Computed values

crystal & symmetry & theory & result \\
\hline
Sc4Ir2PdZn & R-3m & r2SCAN meta-GGA & electrons per atom (filled shells, Zn 3d) 9.9; band centre from the Fermi level (filled shells, Zn 3d) -7.66 eV \\
TaMo4Si3 & I4/mcm, tetragonal & r2SCAN meta-GGA & mean Bader charge (Ta) 0.72 e; mean Bader charge (Mo) 0.28 e; mean Bader charge (Si) -0.62 e \\
BaSrMgS3 & Pnma, orthorhombic & r2SCAN+rVV10 & mean Bader basin volume (Ba) 26.7 Å³; mean Bader basin volume (Sr) 19.3 Å³; mean Bader basin volume (Mg) 6.0 Å³; mean Bader basin volume (S) 34.5 Å³ \\
Mg2Pt4Cu3 & C2/m, monoclinic & r2SCAN meta-GGA & reflectance (450 nm) 59 %; reflectance (550 nm) 63 %; reflectance (633 nm) 64 %; reflectance (650 nm) 65 % \\
Y6Pd5Pt & Cmmm, orthorhombic & r2SCAN meta-GGA & computed band gap with spin-orbit coupling 0.00 eV \\
MgIr2Ge & P4/mmm, tetragonal & r2SCAN meta-GGA & mean Bader basin volume (Mg) 4.5 Å³; mean Bader basin volume (Ir) 19.9 Å³; mean Bader basin volume (Ge) 12.2 Å³ \\
Rb3CeSc2Se6 & C2/m & r2SCAN+rVV10 & volume 29 Å³ per atom \\
MgRhIrIn & F-43m, cubic & r2SCAN meta-GGA & absorption of a small sphere in water (400 to 700 nm) 20 μm²/μm³; absorption of a small sphere in water (700 to 1350 nm) 6.8 μm²/μm³ \\
ordered CaSn0.5Ge0.5 & Amm2, orthorhombic & r2SCAN meta-GGA & mean interband ε2 from 800 to 2500 nm 5.2 \\
SrMgIrZn & R3m, rhombohedral & r2SCAN meta-GGA & plasma frequency 3.81 eV; rms Fermi velocity 5.31 ×10⁵ m/s; resistivity times mean free path 20.2 ×10⁻¹⁶ Ω m²; lowest plasma frequency 2.78 eV; highest plasma frequency 4.23 eV; resistivity times mean free path along best axis 17.6 ×10⁻¹⁶ Ω m² \\
BaSrPtSi & R3m & r2SCAN+rVV10 & bulk modulus 22 GPa \\
La2Pt2Ag & P4/mbm & r2SCAN meta-GGA & resistivity times mean free path along worst axis 22.6 ×10⁻¹⁶ Ω m² \\